H-terminated Si(110) (one H per surface Si atom), band of the Si-H stretch of SiH bonded to three Si (4 modes per cell) at the reacting site after the step Si-H* + MoO2Cl2 → Si-MoO2Cl* + HCl, simulation cell of 1.3 nm² by DFT-PBEsol (remark: the product may have lower forms) => harmonic band position averaged over modes with intensities as weights 2099 cm-1
low quartz (SiO2), K-C pair (K_i–C_O), charge +2, C1 symmetry, local vibrational mode: the only one, in a phonon gap by HSE06 at r2SCAN's lattice (remark: its lab check passed, but had no case like this; may lie within the host's longitudinal optical band) => harmonic vibrational wavenumber 921 cm-1